First-principles data

Q: What does r2SCAN + T-matrix and Boltzmann transport give for a substitutional palladium dopant in cubic diamond (C) (charge state +1, 1 unpaired electron, free-carrier scattering neglected, defect concentration 1 × 10²⁰ cm⁻³) (remark: this method missed its lab check on dopants that give free carriers; leaves out scattering by the defect's spin or reorientation; rough, as its spin state depends on the k-points)?
A: The avg. phonon-defect scattering rate (ΔM only, f = 4 THz) is 4.5 ns⁻¹, the avg. phonon-defect scattering rate (ΔM only, f = 6 THz) is 64 ns⁻¹, the avg. phonon-defect scattering rate (ΔM only, f = 8 THz) is 860 ns⁻¹, the avg. phonon-defect scattering rate (ΔM only, f = 12 THz) is 120 ns⁻¹, the avg. phonon-defect scattering rate (ΔM only, f = 16 THz) is 62 ns⁻¹ and the avg. phonon-defect scattering rate (ΔM only, f = 24 THz) is 76 ns⁻¹.

Q: What does PBEsol (partly with r2SCAN force constants) + T-matrix and Boltzmann transport give for a beryllium-on-zinc substitution in wurtzite ZnO (with 1 × 10²⁰ cm⁻³ of charge-neutral defects) (remark: the same calculation in r2SCAN missed its lab check)?
A: The avg. phonon-defect scattering rate (ΔM only, f = 1.5 THz) is 0.58 ns⁻¹, the avg. phonon-defect scattering rate (ΔM only, f = 2 THz) is 1.7 ns⁻¹, the avg. phonon-defect scattering rate (ΔM only, f = 3 THz) is 13 ns⁻¹ and the avg. phonon-defect scattering rate (ΔM only, f = 4 THz) is 35 ns⁻¹.

Q: What does PBEsol (partly with r2SCAN force constants) + T-matrix and Boltzmann transport give for a zinc-on-carbon substitution in 4H-SiC (4H, C(h) site, neutral charge state, 2 unpaired electrons, defect concentration 1×10²⁰ cm⁻³) (remark: the same calculation in r2SCAN missed its lab check; leaves out scattering by the defect's spin or reorientation; from a small supercell, whose images affect the defect strongly; sensitive to a small gap between the defect's levels)?
A: The avg. phonon-defect scattering rate (ΔM only, f = 2 THz) is 0.34 ns⁻¹, the avg. phonon-defect scattering rate (ΔM only, f = 3 THz) is 2.1 ns⁻¹, the avg. phonon-defect scattering rate (ΔM only, f = 4 THz) is 9.7 ns⁻¹, the avg. phonon-defect scattering rate (ΔM only, f = 6 THz) is 150 ns⁻¹, the avg. phonon-defect scattering rate (ΔM only, f = 8 THz) is 92 ns⁻¹ and the avg. phonon-defect scattering rate (ΔM only, f = 12 THz) is 59 ns⁻¹.

Q: What does PBEsol (partly with r2SCAN force constants) + T-matrix and Boltzmann transport give for a magnesium-on-indium substitution in Ga1 In1 O4 Zn1 [#160] (ordered host, 1×10²⁰ defects per cm³ in charge state +1, excluding free-carrier scattering) (remark: the same calculation in r2SCAN missed its lab check on dopants that give free carriers; the real, disordered material conducts heat much less well)?
A: The avg. phonon-defect scattering rate (ΔM only, f = 0.5 THz) is 0.010 ns⁻¹, the avg. phonon-defect scattering rate (ΔM only, f = 1 THz) is 0.15 ns⁻¹, the avg. phonon-defect scattering rate (ΔM only, f = 1.5 THz) is 0.76 ns⁻¹, the avg. phonon-defect scattering rate (ΔM only, f = 2 THz) is 1.5 ns⁻¹, the avg. phonon-defect scattering rate (ΔM only, f = 3 THz) is 11 ns⁻¹ and the avg. phonon-defect scattering rate (ΔM only, f = 4 THz) is 26 ns⁻¹.

Q: What does PBEsol (partly with r2SCAN force constants) + T-matrix and Boltzmann transport give for a zirconium-on-aluminum substitution in wurtzite AlN (1×10²⁰ cm⁻³ of defects in the +1 charge state, neglecting phonon-carrier scattering) (remark: the same calculation in r2SCAN missed its lab check on dopants that give free carriers)?
A: The avg. phonon-defect scattering rate (ΔM only, f = 2 THz) is 0.98 ns⁻¹, the avg. phonon-defect scattering rate (ΔM only, f = 3 THz) is 7.7 ns⁻¹, the avg. phonon-defect scattering rate (ΔM only, f = 4 THz) is 53 ns⁻¹, the avg. phonon-defect scattering rate (ΔM only, f = 6 THz) is 150 ns⁻¹, the avg. phonon-defect scattering rate (ΔM only, f = 8 THz) is 63 ns⁻¹ and the avg. phonon-defect scattering rate (ΔM only, f = 12 THz) is 58 ns⁻¹.

Q: What does r2SCAN + T-matrix and Boltzmann transport give for a cobalt-on-gallium substitution in beta-Ga2O3 [#12] (neutral defects on octahedrally coordinated Ga sites at 1×10²⁰ cm⁻³) (remark: this method missed its lab check)?
A: The avg. phonon-defect scattering rate (ΔM only, f = 1.5 THz) is 0.010 ns⁻¹, the avg. phonon-defect scattering rate (ΔM only, f = 2 THz) is 0.038 ns⁻¹, the avg. phonon-defect scattering rate (ΔM only, f = 3 THz) is 0.19 ns⁻¹, the avg. phonon-defect scattering rate (ΔM only, f = 4 THz) is 1.5 ns⁻¹ and the avg. phonon-defect scattering rate (ΔM only, f = 6 THz) is 2.7 ns⁻¹.

Task: estimate the HSE06 (partly with r2SCAN force constants) + T-matrix and Boltzmann transport result for a zinc-on-germanium substitution in zinc-blende Ge0.5Si0.5 [#216] (ordered host, 1×10²⁰ defects per cm³ in charge state -2, excluding free-carrier scattering) (remark: the same calculation in r2SCAN missed its lab check on dopants that give free carriers; the real, disordered material conducts heat much less well).
Answer: avg. phonon-defect scattering rate (ΔM only, f = 0.5 THz) 9.4e-05 ns⁻¹, avg. phonon-defect scattering rate (ΔM only, f = 1 THz) 0.0016 ns⁻¹, avg. phonon-defect scattering rate (ΔM only, f = 1.5 THz) 0.0094 ns⁻¹, avg. phonon-defect scattering rate (ΔM only, f = 2 THz) 0.040 ns⁻¹, avg. phonon-defect scattering rate (ΔM only, f = 3 THz) 0.59 ns⁻¹ and avg. phonon-defect scattering rate (ΔM only, f = 4 THz) 1.1 ns⁻¹

Q: What does r2SCAN + T-matrix and Boltzmann transport give for P on B's site in BN [F-43m] (neutral, 1e20 defects/cm³) (remark: this method missed its lab check)?
A: The avg. phonon-defect scattering rate (ΔM only, f = 3 THz) is 0.062 ns⁻¹, the avg. phonon-defect scattering rate (ΔM only, f = 4 THz) is 0.21 ns⁻¹, the avg. phonon-defect scattering rate (ΔM only, f = 6 THz) is 1.4 ns⁻¹, the avg. phonon-defect scattering rate (ΔM only, f = 8 THz) is 6.9 ns⁻¹, the avg. phonon-defect scattering rate (ΔM only, f = 12 THz) is 110 ns⁻¹ and the avg. phonon-defect scattering rate (ΔM only, f = 16 THz) is 84 ns⁻¹.